Calculated properties

[HSE06+D3(BJ)] monoclinic C₂H₉N₁₁O₈ (C2/c): calculated band gap = 4.6 eV
[HSE06 hybrid DFT] Ga3Al5PAs7 (Pm), -0.8% uniaxial strain along [001]: volume per atom = 22 Å3/atom
[vdW-DF2] monoclinic Pt₂Co₃Ni₂Al₇ (P2/m), +1.5% [010]/[100] shear strain: density of states within about 0.4 eV of the Fermi energy = 0.500 states/eV per atom, spin polarisation in the vicinity of the Fermi level = -10.96 %, maximum local spin moment = 0.721 μB
[DFT (PBEsol)] KNaTa2O6 (Amm2), +4.5% biaxial strain in the (001) plane: calculated minimum direct band gap = 2.147 eV
[r2SCAN meta-GGA] rhombohedral Pb₂TiBiSe₆ (R-3), -1% biaxial strain parallel to (0001): density of states within about 0.2 eV of the Fermi energy = 0.489 states/eV per atom, E_strained − E_unstrained = 0.819 meV atom⁻¹, mean in-plane normal stress in the tension-positive convention = -0.467 GPa
[DFT (PBEsol)] orthorhombic Mn₂CoPt₂Pd₃ (Amm2), at 5 GPa: longest Pd bond length in the first coordination shell = 2.743 angstrom, relative change in volume ΔV/V_0 = -2.488 %
[rSCAN] trigonal BaNbP₂O₈ (P-3m1) (remark: doubtful: a missing or small moment may come from starting with too little spin, or none): density of states within about 0.4 eV of the Fermi energy = 0.383 states/eV per atom
[r2SCAN meta-GGA] B7N4P3 (I-4m2), +2% uniaxial strain along [100]: harmonic mean of the directional hole effective masses = 0.346 m_0, E_strained − E_unstrained = 5.134 meV atom⁻¹, uniaxial tensile stress (negative in compression) = 10.25 GPa
[HSE06 hybrid DFT] rhombohedral CsICl₆ (R-3), -3% biaxial strain parallel to (0001): out-of-plane strain normal to (0001) = 1.353 %
[PET-OMat-S (machine-learned potential)] cubic CoCu₇ (Fm-3m) (remark: not the ground state): lowest Γ-point phonon frequency excluding acoustic modes (imaginary reported as negative) = 118.2 1/cm
[DFT (PBEsol)] tetragonal CrCo₁₂Sn₃ (P4/mmm) (remark: doubtful): D_calc = 9.784 g/cc, avg. NN distance r_NN = 2.503 angstrom, unit cell dimension a = 3.624 angstrom, unit cell dimension c = 14.41 angstrom, mean bond length between the Co site and its 12 nearest neighbours = 2.559 angstrom
[DFT (PBEsol)] monoclinic FeIr₂ (C2/m), moments aligned ↑↑↓: avg. NN distance r_NN = 2.581 angstrom
[r2SCAN meta-GGA] tetragonal Sc₂Pt₉Ga (P4/mmm): enthalpy of formation = -0.9 eV/atom
[HISS] cubic Lu₂Ni₂O₇ (Fd-3m) (remark: without LO-TO splitting): highest-frequency Γ mode without LO–TO splitting = 731 1/cm
[r²SCAN+D3(BJ)] triclinic Bi₂Sb₄Se₉ (P-1): harmonic mean of the directional hole effective masses = 0.224 m_0
[MACE-MPA-0 (machine-learned potential)] Pr2O2Te (P-3m1): bulk modulus B_0 = 77 GPa
[rev-vdW-DF2] cubic Nb (Im-3m), +0.8% biaxial strain parallel to (110): density of states within about 0.2 eV of the Fermi energy = 1.587 states/eV per atom, Fermi velocity averaged over the Fermi surface = 5.391 10⁵ m/s, E_strained − E_unstrained = 0.920 meV atom⁻¹, mean in-plane normal stress in the tension-positive convention = 1.027 GPa
[DFT-LDA] tetragonal YCoIn₅ (P4/mmm), +0.8% uniaxial strain parallel to [001]: volume per atom = 21 Å3/atom
[MACE-MPA-0 (machine-learned potential)] tetragonal Pd₄Si (P4/nmm): bulk modulus B_0 = 154 GPa [experiment: Pd4Si (amorphous): bulk modulus = 182 GPa (298 K, derived from measured elastic constants)]
[DFT (PBEsol)] trigonal CaMn₂P₂ (P-3m1): net magnetization = 0.7 Bohr magnetons per atom
[GW (G₀W₀@r²SCAN)] tetragonal CaTiO3 (I4/mcm): calculated minimum direct band gap = 3.986 eV [experiment: CaTiO3 (orthorhombic perovskite, Pnma): smallest direct gap = 3.5 eV (Gamma-Gamma, approximate)]
[DFT (PBEsol)] monoclinic Pd₅Ag (C2/m), -2% biaxial strain parallel to (001): density of states within about 0.2 eV of the Fermi energy = 1.630 states/eV per atom, E_strained − E_unstrained = 12.41 meV atom⁻¹, mean in-plane normal stress in the tension-positive convention = -7.209 GPa
[LAK] cubic HfSTe (F-43m): volume per atom = 29 Å3/atom
[PET-OMat-S (machine-learned potential)] orthorhombic ZrIrCo (Imma) (remark: without LO-TO splitting): highest-frequency Γ mode without LO–TO splitting = 288 1/cm